DFT results

Fe6Al3InSi6 in P1, #1 by MS2 (remark: doubtful: it includes the strain energy of another functional's geometry) => energy of mixing from Fe3Al2Si3 and Fe3In2Si3 in the P-1 structure -6.172 meV/atom
ZrPd5As in P4/mmm, #123, neutral antisite As on the Pd sublattice (12-fold site), 28-atom cell, chemical potentials of the pure elements by MACE-MPA-0 (machine-learned potential) => formation energy 1.12 eV
ZrSnS4 in Cm, #8, two-dimensional (2D) nanosheet, 1L by HSE06+D3 => ionization energy 7.25 eV
Ba2SrS3 in Immm, (001) surface, 13.2 Å film by PET-MAD-S 1.6 (machine-learned potential) => surface energy 0.72 J/m²
RhCo in I41/amd, (110) surface, 5.1 Å film by HSE06 hybrid DFT (remark: doubtful: it includes the strain energy of another functional's geometry) => surface energy 1.95 J/m²
As5P3 in P1, #1 by r2SCAN+D3(BJ) => density 4.424 g/cm³, mean distance to the nearest neighbour 2.363 Å, lattice constant a 5.740 Å, lattice constant b 5.763 Å, lattice constant c 5.763 Å, mean distance from P to its 3 nearest neighbours 2.357 Å
MgV4GaC2 in P-6m2 by r2SCAN meta-GGA => formation energy -0.47 eV per atom
Ru2Co2CuAl5 in P4/mmm, #123 by HSE12s => density of states within about 0.4 eV of the Fermi level 0.210 states/eV per atom